{"compound": "YScAlN3", "space_group": "Cm, No. 8", "system": "+2% axial strain in the [010] direction", "method": "DFT (PBEsol)", "remark": "doubtful", "effective mass of electrons [m_0]": 0.29}
{"compound": "α-cristobalite SiO2", "system": "+2.25% shear deformation between [110] and [001]", "method": "DFT (PBEsol)", "effective mass of electrons [m_0]": 0.54, "measured": "SiO2 (amorphous): electron mass = 0.5 m_e (film, tunnelling effective mass, thermally grown thin oxide, Fowler-Nordheim tunnelling)"}